As measured, Al (phase not stated) has a band gap of 0 eV (a metal, no gap). DFT (r2SCAN) gives Al (space group R3̄m, rhombohedral) a computed energy band gap of 0.00 eV.
DFT-LDA predicts that Ga₄B₂Sb₃P₃ (space group P1, triclinic) has a ΔHf of -0.03 eV per atom.
DFT (PBEsol) predicts that Ba₄Zr₂HfTiO₁₂ (space group I4mm, tetragonal) (remark: doubtful) has a harmonic average of the effective mass of holes over crystal directions of 1.242 m_0.
DFT-LDA predicts that Bi substituting for Sn in Ge3Sn3N8 (space group R-3m) (1 in 6) (remark: doubtful: it includes the strain energy of another functional's geometry) has a ΔE_sub of 3.17 eV.